DFT results

freestanding (001)-oriented tetragonal HfO₂ (P42/nmc) thin film with a thickness of 8 cation layers, top and bottom surfaces each with 2 H₂O added per 25 Å², Miller indices of the 3.6 × 3.6 × 5.2 Å cell by PBEsol on r2SCAN+rVV10 geometries (remark: not checked against measurements; it may have no barrier to the lower form; only metastable) → total energy referenced to the bulk monoclinic (P21/c) crystal and isolated H₂O molecules at T = 0 K 151.2 meV per cation
freestanding (110)-oriented tetragonal ZrO₂ (P42/nmc) thin film with a thickness of 4 cation layers, top and bottom surfaces each with 2 H₂O added per 26 Å², Miller indices of the 3.6 × 3.6 × 5.2 Å cell by one-shot HSE06 on r2SCAN+rVV10 orbitals and geometries (remark: not checked against measurements) → total energy referenced to the bulk monoclinic (P21/c) crystal and isolated H₂O molecules at T = 0 K 50.0 meV per cation, bulk energy difference ΔE, parent phase minus monoclinic (P21/c) phase 96.6 meV per cation
freestanding (110)-oriented tetragonal Hf₀.₅Zr₀.₅O₂ (P42/nmc) thin film with a thickness of 8 cation layers, Miller indices referred to a 3.6 × 3.6 × 5.2 Å cell, alternating Hf and Zr planes, 2 H₂O adsorbed per 26 Å² cell on each surface by LDA on r2SCAN+rVV10 geometries (remark: not checked against measurements; it may have no barrier to the lower form; only metastable) → total energy referenced to the bulk monoclinic (P21/c) crystal and isolated H₂O molecules at T = 0 K -49.2 meV per cation